Relaxed structures from a DFT study of Sr on Hf's site in HfZrO4 (P21)

They can include metastable forms and reference structures, such as a clean host or a free molecule. Learned potentials proposed many of the starting structures, and made any amorphous part.

A periodic cell (Hf15O64SrZr16, charge -2), relaxed in r2SCAN with forces of up to 0.18 eV/Å left:
96
Lattice="-0.0046 0 10.5321 10.0993 0 5.2652 -0.0023 10.1551 5.266" pbc="T T T"
O 2.253 0.85 2.057
Zr 1.174 2.559 2.463
Zr 3.872 0.031 2.809
O 2.896 3.272 3.362
O 0.228 1.274 3.89
O 5.246 1.292 3.869
O 0.197 6.31 3.873
O 0.188 3.808 4.074
O 2.901 0.727 4.639
O 7.884 0.733 4.571
O 2.874 5.774 4.573
Hf 3.877 2.551 5.097
Hf 1.18 0.013 5.425
Hf 1.176 5.074 5.44
O 2.186 3.25 5.946
O 7.255 3.285 5.947
O 2.232 8.028 6.05
O 4.858 1.289 6.477
O 4.837 6.34 6.463
O 9.762 1.379 6.6
O 4.865 3.815 6.662
O 2.135 0.695 7.218
O 7.179 0.663 7.192
O 7.192 5.776 7.195
O 2.091 5.65 7.252
Zr 1.179 2.555 7.73
Zr 6.257 2.555 7.713
Zr 1.163 7.593 7.73
Zr 6.191 7.635 7.723
Zr 8.946 0.022 8.044
Zr 3.902 0.053 8.074
Zr 3.857 5.088 8.066
Zr 8.917 5.087 8.062
O 7.962 3.236 8.595
O 2.904 3.267 8.599
O 7.835 8.327 8.623
O 2.867 8.354 8.634
O 0.029 1.367 8.996
O 5.392 1.307 9.128
O 0.156 6.352 9.15
O 5.22 6.369 9.135
O 0.205 3.833 9.34
O 5.262 3.847 9.318
O 0.194 8.899 9.32
O 5.231 8.898 9.332
O 3.098 0.859 9.745
O 7.944 0.715 9.842
O 2.844 5.84 9.837
O 7.893 5.805 9.828
Hf 8.937 2.531 10.364
Hf 3.905 2.577 10.352
Hf 3.863 7.641 10.362
Hf 8.913 7.607 10.359
Hf 6.224 0.026 10.678
Hf 1.161 5.106 10.709
Hf 6.218 5.098 10.706
Hf 6.22 10.153 10.701
O 2.218 3.318 11.228
O 7.253 3.287 11.216
O 2.182 8.349 11.246
O 7.216 8.332 11.216
O 4.891 1.308 11.728
O 9.912 1.268 11.696
O 9.876 6.299 11.725
O 4.838 6.357 11.73
O 4.893 3.837 11.949
O 9.9 3.79 11.935
O 4.85 8.884 11.918
O 9.811 8.779 11.988
O 7.199 0.723 12.439
O 2.146 5.799 12.466
O 7.202 5.79 12.455
Zr 6.234 2.56 12.998
Zr 6.224 7.641 12.988
Zr 1.144 7.651 12.996
Zr 3.849 5.083 13.33
Zr 8.912 5.082 13.334
O 7.919 3.28 13.876
O 7.907 8.317 13.892
O 2.841 8.376 13.924
O 5.23 6.354 14.385
O 0.044 8.779 14.437
O 5.247 3.821 14.598
O 5.246 8.909 14.57
O 7.886 5.824 15.104
Hf 8.938 2.529 15.625
Hf 3.878 7.6 15.609
Hf 8.908 7.646 15.614
Sr 1.227 10.127 15.885
Hf 6.219 5.08 15.964
O 7.223 8.358 16.496
O 9.881 6.382 17.008
O 9.883 8.905 17.139
O 9.929 3.869 17.185
O 4.834 8.91 17.175
Zr 8.891 10.149 18.562

A periodic cell (Hf15O64SrZr16), relaxed in r2SCAN with forces of up to 0.35 eV/Å left:
96
Lattice="-0.0046 0 10.5321 10.0993 0 5.2652 -0.0023 10.1551 5.266" pbc="T T T"
Zr 1.123 2.63 2.439
O 2.885 3.257 3.335
O 0.252 1.254 3.825
O 5.31 1.275 3.879
O 0.196 6.282 3.867
O 0.19 3.794 4.046
O 2.851 0.761 4.466
O 7.943 0.715 4.596
O 2.862 5.784 4.552
Hf 3.882 2.552 5.071
Hf 1.177 0.014 5.4
Hf 1.171 5.076 5.43
O 2.206 3.247 5.944
O 7.239 3.248 5.968
O 2.212 8 6.048
O 4.848 1.244 6.411
O 4.824 6.311 6.454
O 9.806 1.38 6.596
O 4.862 3.774 6.67
O 7.136 0.65 7.226
O 7.192 5.781 7.173
O 2.174 0.715 7.279
O 2.088 5.616 7.256
Zr 6.226 2.513 7.734
Zr 1.185 2.588 7.721
Zr 1.167 7.582 7.73
Zr 6.206 7.598 7.709
Zr 8.94 0.015 8.038
Zr 3.851 5.04 8.057
Zr 8.901 5.091 8.055
Zr 4.009 10.148 8.117
O 7.944 3.236 8.579
O 7.791 8.349 8.632
O 2.862 8.399 8.624
O 2.909 3.189 8.686
O 0.039 1.37 8.961
O 5.015 1.269 9.143
O 5.205 6.35 9.117
O 0.149 6.361 9.15
O 0.221 3.84 9.336
O 5.309 3.831 9.32
O 0.19 8.907 9.323
O 5.228 8.888 9.337
O 7.861 0.785 9.794
O 2.833 5.847 9.813
O 7.887 5.81 9.804
Hf 3.854 7.608 10.338
Hf 8.921 2.545 10.351
Hf 8.882 7.57 10.354
Hf 3.956 2.695 10.479
Hf 6.22 0.018 10.681
O 3 0.886 10.75
Hf 1.151 5.133 10.696
Hf 6.229 5.123 10.702
Hf 6.275 10.143 10.685
O 7.277 3.326 11.23
O 7.213 8.315 11.224
O 2.222 3.413 11.279
O 2.236 8.411 11.273
O 9.945 1.274 11.648
O 9.878 6.296 11.725
O 4.839 6.365 11.723
O 5.048 1.374 11.77
O 9.901 3.797 11.914
O 4.906 3.87 11.946
O 4.872 8.861 11.908
O 9.795 8.766 12
O 2.499 0.926 12.177
O 7.254 0.735 12.428
O 2.155 5.854 12.447
O 7.21 5.789 12.453
Zr 6.279 2.584 13.007
Zr 1.135 7.643 12.98
Zr 6.25 7.609 13.012
Zr 3.927 10.086 13.193
Zr 3.83 5.095 13.326
Zr 8.925 5.082 13.33
O 7.954 3.284 13.899
O 7.91 8.336 13.9
O 2.79 8.476 13.984
O 5.21 6.346 14.381
O 5.24 3.813 14.587
O 5.239 8.9 14.558
O 7.872 5.831 15.094
Hf 8.943 2.532 15.618
Hf 3.872 7.591 15.619
Hf 8.9 7.644 15.61
Sr 1.055 10.014 15.808
Hf 6.22 5.056 15.961
O 7.228 8.385 16.496
O 9.872 6.389 17.01
O 9.905 8.912 17.112
O 9.917 3.882 17.174
O 4.846 8.903 17.175
Zr 8.897 10.141 18.527
O 10.085 8.706 19.643

A periodic cell (Hf15O64SrZr16, charge -1, atomic moments summing to 0.9 μB), relaxed in r2SCAN with forces of up to 0.29 eV/Å left:
96
Lattice="-0.0046 0 10.5321 10.0993 0 5.2652 -0.0023 10.1551 5.266" pbc="T T T"
O 2.262 0.856 2.049
Zr 1.159 2.552 2.478
Zr 3.866 0.025 2.818
O 2.886 3.28 3.358
O 0.201 1.27 3.888
O 5.24 1.281 3.864
O 0.197 6.314 3.874
O 0.179 3.807 4.073
O 2.88 0.733 4.646
O 7.89 0.74 4.575
O 2.87 5.776 4.573
Hf 3.869 2.55 5.087
Hf 1.163 0.013 5.426
Hf 1.169 5.08 5.437
O 2.184 3.251 5.954
O 7.243 3.273 5.956
O 2.242 8.043 6.049
O 4.849 1.272 6.457
O 4.838 6.334 6.465
O 9.765 1.374 6.594
O 4.859 3.803 6.662
O 7.149 0.676 7.21
O 7.189 5.77 7.193
O 2.118 0.693 7.273
O 2.086 5.649 7.254
Zr 1.164 2.586 7.724
Zr 6.262 2.562 7.693
Zr 1.166 7.607 7.72
Zr 6.199 7.624 7.733
Zr 8.945 0.021 8.027
Zr 3.845 5.074 8.059
Zr 8.916 5.093 8.062
O 2.901 3.241 8.629
O 7.945 3.249 8.595
O 2.865 8.348 8.639
O 7.841 8.335 8.619
O 0.045 1.378 9.007
O 5.306 1.236 9.121
O 5.214 6.35 9.128
O 0.164 6.362 9.155
O 0.205 3.844 9.334
O 5.268 3.826 9.322
O 0.19 8.911 9.318
O 5.227 8.886 9.337
O 7.881 0.749 9.822
O 3.292 0.815 9.773
O 2.847 5.817 9.841
O 7.894 5.822 9.823
Hf 8.919 2.538 10.363
Hf 3.915 2.674 10.419
Hf 3.857 7.618 10.353
Hf 8.924 7.623 10.354
Hf 1.146 5.116 10.71
Hf 6.234 5.107 10.706
Hf 6.231 10.147 10.684
O 2.2 3.303 11.227
O 7.245 3.295 11.225
O 7.234 8.344 11.225
O 2.2 8.373 11.264
O 4.903 1.329 11.727
O 9.907 1.276 11.695
O 9.879 6.318 11.729
O 4.846 6.355 11.729
O 9.888 3.804 11.927
O 4.872 8.858 11.902
O 4.884 3.847 11.951
O 9.844 8.812 11.965
O 7.2 0.718 12.446
O 2.144 5.805 12.459
O 7.204 5.788 12.455
Zr 6.24 2.558 13.007
Zr 6.244 7.626 12.997
Zr 1.131 7.651 12.996
Zr 3.887 10.119 13.217
Zr 8.902 0.004 13.303
Zr 3.842 5.093 13.339
Zr 8.914 5.091 13.335
O 7.924 3.285 13.884
O 7.926 8.319 13.883
O 2.836 8.379 13.925
O 5.232 6.341 14.389
O 0.054 8.793 14.435
O 5.244 3.814 14.596
O 5.251 8.881 14.56
O 7.886 5.826 15.102
Hf 8.942 2.532 15.625
Hf 3.885 7.589 15.613
Hf 8.909 7.647 15.612
Sr 1.276 10.146 15.861
Hf 6.217 5.08 15.96
Hf 6.211 10.149 15.97
O 7.22 8.35 16.497
O 9.876 6.387 17.012
O 9.88 8.908 17.136
O 9.926 3.869 17.184
O 4.837 8.909 17.185

A periodic cell (Hf15O64SrZr16), relaxed in r2SCAN with forces of up to 0.50 eV/Å left:
96
Lattice="-0.0046 0 10.5321 10.0993 0 5.2652 -0.0023 10.1551 5.266" pbc="T T T"
O 2.278 0.875 2.021
Zr 1.143 2.558 2.483
Zr 3.856 0.017 2.829
O 2.867 3.297 3.361
O 0.151 1.276 3.88
O 5.227 1.272 3.856
O 0.197 6.327 3.878
O 0.165 3.815 4.075
O 2.846 0.763 4.63
O 7.895 0.759 4.562
O 2.872 5.785 4.588
Hf 3.861 2.553 5.088
Hf 1.126 0.06 5.418
Hf 1.165 5.086 5.438
O 2.178 3.266 5.96
O 7.228 3.261 5.971
O 2.288 8.081 6.087
O 4.835 1.236 6.432
O 4.843 6.321 6.476
O 9.78 1.37 6.574
O 4.849 3.788 6.664
O 7.132 0.689 7.204
O 7.193 5.772 7.185
O 2.054 0.763 7.269
O 2.089 5.651 7.259
Zr 6.262 2.545 7.647
Zr 1.149 2.636 7.726
Zr 1.168 7.619 7.72
Zr 6.215 7.612 7.746
Zr 8.94 0.021 8.004
Zr 3.836 5.056 8.065
Zr 8.903 5.097 8.07
O 7.919 3.27 8.587
O 7.862 8.343 8.617
O 2.882 3.245 8.674
O 2.843 8.359 8.701
O 0.057 1.396 9.008
O 5.215 6.335 9.132
O 4.943 1.167 9.205
O 0.171 6.376 9.166
O 5.284 3.794 9.332
O 0.194 3.861 9.334
O 0.199 8.922 9.333
O 5.24 8.871 9.326
O 3.551 0.766 9.63
O 7.757 0.817 9.768
O 7.895 5.84 9.829
O 2.846 5.822 9.855
Hf 3.888 7.6 10.343
Hf 8.879 2.559 10.35
Hf 8.943 7.644 10.364
Hf 3.918 2.731 10.472
Sr 1.363 0.018 10.555
Hf 1.14 5.116 10.713
Hf 6.243 5.111 10.707
Hf 6.243 10.147 10.66
O 2.173 3.309 11.237
O 7.227 3.304 11.24
O 7.28 8.371 11.238
O 2.374 8.566 11.424
O 4.89 1.332 11.718
O 9.853 1.292 11.684
O 4.855 6.345 11.742
O 9.889 6.341 11.735
O 4.948 8.809 11.846
O 9.869 3.829 11.919
O 4.867 3.855 11.959
O 9.883 8.844 11.954
O 7.188 0.703 12.447
O 2.151 5.843 12.445
O 7.214 5.787 12.454
Zr 6.237 2.552 13.014
Zr 1.093 7.636 13.006
Zr 6.277 7.613 13.01
Zr 3.702 9.894 12.984
Zr 8.906 0.018 13.304
Zr 8.918 5.104 13.343
Zr 3.833 5.105 13.356
O 7.915 3.292 13.895
O 7.951 8.332 13.885
O 2.785 8.338 13.993
O 5.242 6.332 14.401
O 0.076 8.822 14.443
O 5.248 8.868 14.515
O 5.24 3.807 14.598
O 7.883 5.838 15.104
Hf 8.954 2.539 15.62
Hf 3.915 7.587 15.635
Hf 8.916 7.646 15.61
Hf 6.211 5.082 15.955
Hf 6.202 10.11 15.991
O 7.225 8.354 16.498
O 9.881 6.396 17.015
O 9.911 8.911 17.127
O 9.911 3.875 17.187
O 4.84 8.895 17.201

A periodic cell (Hf31O128SrZr32, charge -2), relaxed in r2SCAN:
192
Lattice="10.1016 -10.1551 -0.0009 -10.1016 -10.1551 0.0009 -10.097 0 -10.5312" pbc="T T T"
Hf -13.966 -15.245 -10.359
Hf -8.922 -15.219 -10.36
Sr -18.961 -10.184 -10.439
Hf -3.874 -10.167 -10.359
Hf -13.968 -10.137 -10.375
Hf -8.919 -10.15 -10.363
Hf -13.973 -5.062 -10.353
Hf -8.913 -5.087 -10.356
O -7.872 -17.001 -9.833
O -12.951 -11.957 -9.834
O -7.901 -11.95 -9.832
O -2.881 -11.984 -9.843
O -12.938 -6.87 -9.839
O -7.901 -6.921 -9.848
O -2.843 -6.883 -9.831
O -7.86 -2.142 -9.75
O -5.247 -13.953 -9.332
O -10.29 -13.933 -9.33
O -10.28 -8.885 -9.331
O -5.249 -8.885 -9.333
O -15.293 -8.849 -9.336
O -10.31 -3.862 -9.336
O -5.238 -3.82 -9.329
O -0.34 -8.781 -9.185
O -5.204 -16.473 -9.111
O -10.26 -16.447 -9.138
O -0.277 -11.537 -9.066
O -15.34 -11.41 -9.147
O -10.28 -11.412 -9.135
O -5.248 -11.422 -9.123
O -10.282 -6.371 -9.13
O -5.223 -6.355 -9.126
O -12.987 -14.524 -8.609
O -7.935 -14.505 -8.604
O -2.891 -14.526 -8.601
O -7.939 -9.462 -8.602
O -2.935 -9.497 -8.582
O -12.975 -9.444 -8.613
O -7.835 -19.457 -8.469
O -7.994 -4.524 -8.544
Zr -8.92 -17.755 -8.064
Zr -13.975 -12.679 -8.074
Zr -8.914 -12.674 -8.065
Zr -3.864 -12.676 -8.061
Zr -13.962 -7.601 -8.068
Zr -8.903 -7.606 -8.067
Zr -3.848 -7.625 -8.067
Zr -8.925 -2.569 -8.069
Zr -1.151 -10.141 -7.751
Zr -11.276 -15.218 -7.736
Zr -6.235 -15.218 -7.72
Zr -16.324 -10.13 -7.723
Zr -11.276 -10.143 -7.74
Zr -6.223 -10.14 -7.729
Zr -11.279 -5.079 -7.739
Zr -6.23 -5.085 -7.732
O -7.213 -17.015 -7.15
O -12.254 -11.988 -7.2
O -7.205 -11.979 -7.18
O -2.186 -11.992 -7.159
O -12.243 -6.919 -7.197
O -7.177 -6.943 -7.193
O -2.148 -6.904 -7.195
O -7.218 -1.806 -7.166
O -9.915 -13.954 -6.667
O -4.869 -13.953 -6.664
O -14.954 -8.871 -6.66
O -9.912 -8.882 -6.688
O -4.861 -8.878 -6.66
O -9.93 -3.82 -6.656
O -4.869 -3.802 -6.674
O 0.224 -8.881 -6.622
O -9.908 -16.486 -6.457
O -4.839 -16.492 -6.461
O -14.936 -11.424 -6.467
O -9.895 -11.417 -6.485
O -4.855 -11.412 -6.465
O 0.193 -11.419 -6.456
O -9.894 -6.349 -6.467
O -4.844 -6.343 -6.466
O -7.252 -14.47 -5.953
O -2.199 -14.502 -5.966
O -12.3 -9.418 -5.971
O -7.238 -9.415 -5.958
O -2.191 -9.4 -5.976
O -7.249 -4.334 -5.963
O -2.199 -4.326 -5.969
O 2.894 -9.423 -5.896
Hf -6.221 -17.76 -5.431
Hf -11.275 -12.68 -5.447
Hf -6.217 -12.679 -5.425
Hf -1.171 -12.69 -5.443
Hf -11.269 -7.615 -5.442
Hf -6.215 -7.612 -5.432
Hf -1.155 -7.617 -5.439
Hf -6.229 -2.526 -5.45
Hf -8.921 -15.224 -5.088
Hf -3.87 -15.227 -5.095
Hf -8.921 -10.15 -5.102
Hf -3.858 -10.154 -5.103
Hf 1.183 -10.15 -5.096
Hf -13.982 -10.144 -5.096
Hf -8.93 -5.071 -5.097
Hf -3.874 -5.064 -5.104
O -2.842 -17.031 -4.569
O -7.897 -11.95 -4.553
O 2.199 -11.962 -4.56
O -2.837 -11.949 -4.559
O -7.897 -6.868 -4.584
O -2.83 -6.86 -4.582
O 2.209 -6.866 -4.553
O -2.853 -1.793 -4.574
O -5.244 -13.959 -4.065
O -0.199 -13.958 -4.064
O -10.286 -8.883 -4.118
O -5.226 -8.874 -4.063
O -0.188 -8.875 -4.053
O 4.856 -8.87 -4.057
O -5.253 -3.801 -4.078
O -0.2 -3.799 -4.065
O -5.221 -16.498 -3.862
O -0.181 -16.497 -3.863
O -10.301 -11.415 -3.923
O -5.216 -11.426 -3.875
O -0.178 -11.418 -3.86
O 4.859 -11.412 -3.875
O -5.227 -6.333 -3.874
O -0.172 -6.338 -3.859
O -2.905 -19.594 -3.353
O -2.863 -9.44 -3.365
O -7.944 -14.524 -3.332
O -2.888 -14.522 -3.345
O 2.152 -14.521 -3.348
O 2.146 -9.454 -3.324
O -7.948 -9.449 -3.338
O -2.899 -4.38 -3.343
Zr -3.862 -17.758 -2.792
Zr -8.945 -12.667 -2.794
Zr -3.863 -12.679 -2.804
Zr 1.181 -12.682 -2.801
Zr -8.917 -7.604 -2.805
Zr -3.84 -7.583 -2.816
Zr 1.186 -7.607 -2.793
Zr -3.891 -2.528 -2.805
Zr -6.236 -15.233 -2.473
Zr -1.182 -15.222 -2.458
Zr -11.303 -10.169 -2.495
Zr -6.189 -10.106 -2.455
Zr -1.174 -10.141 -2.466
Zr 3.867 -10.139 -2.471
Zr -6.235 -5.053 -2.475
Zr -1.179 -5.073 -2.464
O -2.184 -17.024 -1.911
O -2.147 -11.988 -1.93
O 2.888 -11.986 -1.926
O -7.246 -11.938 -1.874
O -7.209 -6.854 -1.939
O -2.131 -6.923 -1.928
O 2.91 -6.933 -1.935
O -2.255 -1.831 -1.906
O -10.071 -8.791 -1.542
O -4.859 -13.966 -1.411
O 0.177 -13.95 -1.402
O -4.692 -8.855 -1.415
O 0.2 -8.886 -1.399
O 5.233 -8.881 -1.404
O 0.202 -3.854 -1.395
O -4.873 -3.789 -1.401
O 0.051 -1.384 -1.362
O -4.854 -16.5 -1.198
O 0.203 -16.478 -1.194
O -4.835 -11.411 -1.225
O 0.205 -11.419 -1.2
O 5.215 -11.409 -1.198
O 0.207 -6.361 -1.194
O -4.835 -6.31 -1.216
O -6.997 -9.282 -0.807
O -2.202 -14.48 -0.694
O 2.849 -14.475 -0.705
O -2.148 -9.447 -0.68
O 2.859 -9.423 -0.696
O 7.884 -9.426 -0.69
O -2.2 -4.355 -0.705
O 2.887 -4.405 -0.697
Hf -1.16 -17.787 -0.167
Hf -6.21 -12.724 -0.185
Hf -1.174 -12.681 -0.171
Hf 3.874 -12.687 -0.167
Hf -6.191 -7.577 -0.187
Hf -1.164 -7.622 -0.164
Hf 3.887 -7.619 -0.171
Hf -1.181 -2.552 -0.169

A periodic cell (Hf31O128SrZr32), relaxed in r2SCAN with forces of up to 0.12 eV/Å left:
192
Lattice="10.1016 -10.1551 -0.0009 -10.1016 -10.1551 0.0009 -10.097 0 -10.5312" pbc="T T T"
Sr -18.814 -10.144 -10.52
Hf -13.962 -15.259 -10.362
Hf -8.941 -15.194 -10.353
Hf -3.876 -10.159 -10.365
Hf -8.928 -10.143 -10.357
Hf -8.915 -5.086 -10.358
Hf -13.943 -5.029 -10.356
Hf -13.99 -10.211 -10.331
O -7.901 -17.001 -9.83
O -12.952 -11.956 -9.826
O -2.863 -11.964 -9.844
O -7.903 -11.947 -9.821
O -7.913 -6.918 -9.848
O -2.84 -6.883 -9.827
O -12.951 -6.842 -9.824
O -7.808 -2.097 -9.738
O -10.296 -13.927 -9.316
O -5.235 -13.94 -9.33
O -10.317 -8.883 -9.346
O -5.252 -8.884 -9.338
O -15.279 -8.813 -9.348
O -10.3 -3.833 -9.339
O -5.224 -3.825 -9.32
O -0.286 -8.79 -9.217
O -10.261 -16.44 -9.131
O -5.22 -16.441 -9.11
O -0.21 -11.485 -9.116
O -15.335 -11.415 -9.131
O -10.286 -11.409 -9.127
O -5.249 -11.415 -9.126
O -10.293 -6.357 -9.138
O -5.227 -6.357 -9.126
O -12.987 -14.527 -8.606
O -7.936 -14.495 -8.605
O -2.881 -14.511 -8.609
O -12.986 -9.457 -8.612
O -7.957 -9.455 -8.596
O -2.917 -9.483 -8.595
O -7.986 -4.506 -8.555
O -7.783 -19.422 -8.529
Zr -8.929 -17.753 -8.054
Zr -8.918 -12.668 -8.06
Zr -3.849 -12.663 -8.076
Zr -13.955 -7.602 -8.057
Zr -8.915 -7.593 -8.077
Zr -3.851 -7.625 -8.07
Zr -8.909 -2.547 -8.085
Zr -13.969 -12.698 -8.047
Zr -1.129 -10.139 -7.786
Zr -11.282 -15.216 -7.73
Zr -6.246 -15.195 -7.703
Zr -16.324 -10.132 -7.697
Zr -11.283 -10.136 -7.737
Zr -6.234 -10.137 -7.738
Zr -11.267 -5.062 -7.742
Zr -6.236 -5.092 -7.73
O -12.244 -11.992 -7.199
O -2.164 -11.981 -7.179
O -12.243 -6.911 -7.202
O -7.191 -6.939 -7.192
O -2.157 -6.897 -7.178
O -7.219 -16.99 -7.146
O -7.22 -11.97 -7.145
O -7.213 -1.791 -7.149
O -9.92 -13.953 -6.659
O -4.863 -13.949 -6.665
O -14.956 -8.868 -6.657
O -9.921 -8.873 -6.688
O -4.869 -8.884 -6.681
O -9.916 -3.808 -6.662
O -4.871 -3.807 -6.665
O 0.221 -8.874 -6.631
O -9.91 -16.486 -6.459
O -4.843 -16.487 -6.468
O -14.926 -11.43 -6.456
O -9.879 -11.413 -6.465
O -4.844 -11.415 -6.491
O 0.204 -11.406 -6.471
O -9.893 -6.338 -6.471
O -4.849 -6.346 -6.459
O -2.194 -14.495 -5.97
O -7.27 -14.44 -5.952
O -12.303 -9.414 -5.974
O -2.178 -9.389 -5.982
O -7.249 -4.328 -5.962
O -2.21 -4.328 -5.96
O -7.256 -9.398 -5.944
O 2.879 -9.408 -5.908
Hf -6.185 -12.702 -5.461
Hf -1.152 -12.681 -5.456
Hf -1.149 -7.615 -5.453
Hf -6.222 -17.759 -5.426
Hf -11.287 -12.68 -5.449
Hf -11.281 -7.598 -5.448
Hf -6.224 -7.614 -5.44
Hf -6.229 -2.525 -5.439
Hf -3.825 -10.158 -5.151
Hf -8.93 -15.234 -5.086
Hf -3.862 -15.24 -5.098
Hf -13.982 -10.144 -5.087
Hf -8.963 -10.103 -5.118
Hf 1.179 -10.148 -5.094
Hf -8.934 -5.053 -5.106
Hf -3.893 -5.054 -5.106
O -2.853 -17.038 -4.573
O 2.201 -11.954 -4.552
O -2.791 -11.932 -4.554
O -7.894 -6.852 -4.567
O -2.858 -6.884 -4.556
O -2.849 -1.793 -4.565
O 2.202 -6.859 -4.547
O -7.708 -11.747 -4.393
O -5.239 -13.983 -4.069
O -0.191 -13.937 -4.06
O -10.305 -8.859 -4.115
O -5.244 -8.926 -4.106
O -0.212 -8.875 -4.055
O 4.847 -8.88 -4.056
O -5.262 -3.814 -4.07
O -0.202 -3.791 -4.062
O -5.122 -11.507 -3.956
O -5.225 -16.511 -3.863
O -0.202 -16.467 -3.877
O -10.27 -11.412 -3.935
O -0.171 -11.401 -3.858
O 4.861 -11.421 -3.864
O -5.238 -6.359 -3.864
O -0.187 -6.337 -3.865
O -7.94 -14.488 -3.352
O -2.876 -14.534 -3.35
O -2.904 -19.595 -3.35
O 2.146 -14.529 -3.331
O 2.132 -9.451 -3.32
O -8.009 -9.386 -3.28
O -2.925 -9.436 -3.345
O -2.904 -4.384 -3.347
Zr -3.834 -7.596 -2.882
Zr -3.863 -17.763 -2.787
Zr -8.999 -12.692 -2.794
Zr -3.81 -12.721 -2.788
Zr 1.18 -12.669 -2.799
Zr -6.374 -10.428 -2.814
Zr 1.172 -7.613 -2.786
Zr -8.944 -7.528 -2.806
Zr -3.885 -2.531 -2.796
Zr -6.24 -15.244 -2.48
Zr -11.297 -10.146 -2.485
Zr -1.186 -10.143 -2.479
Zr 3.86 -10.146 -2.469
Zr -6.25 -5.066 -2.47
Zr -1.191 -5.071 -2.463
Zr -1.179 -15.211 -2.449
O -2.183 -17.014 -1.91
O -2.131 -11.979 -1.918
O 2.884 -11.992 -1.914
O -7.216 -6.886 -1.87
O -2.167 -6.902 -1.939
O 2.889 -6.926 -1.935
O -2.233 -1.82 -1.915
O -7.305 -11.967 -1.817
O -10.04 -8.771 -1.531
O -4.855 -13.999 -1.418
O 0.186 -13.934 -1.383
O -10.019 -11.503 -1.356
O 0.133 -8.887 -1.398
O 5.224 -8.89 -1.405
O -4.875 -3.811 -1.403
O 0.198 -3.84 -1.395
O -4.836 -11.457 -1.28
O -5.127 -8.987 -1.341
O -4.861 -16.515 -1.197
O 0.196 -16.456 -1.193
O 0.189 -11.399 -1.194
O 5.22 -11.42 -1.195
O -4.801 -6.354 -1.203
O 0.184 -6.356 -1.197
O -6.513 -9.366 -0.926
O -2.332 -9.351 -0.752
O -2.207 -14.461 -0.696
O 2.866 -14.505 -0.686
O 2.836 -9.414 -0.702
O 7.89 -9.414 -0.701
O 2.886 -4.405 -0.699
O -2.192 -4.328 -0.71
Hf -1.155 -17.789 -0.162
Hf -6.177 -12.756 -0.176
Hf -1.161 -12.68 -0.159
Hf 3.873 -12.688 -0.161
Hf -1.195 -7.604 -0.168
Hf 3.876 -7.621 -0.174
Hf -1.159 -2.516 -0.169
Hf -6.168 -7.412 -0.07
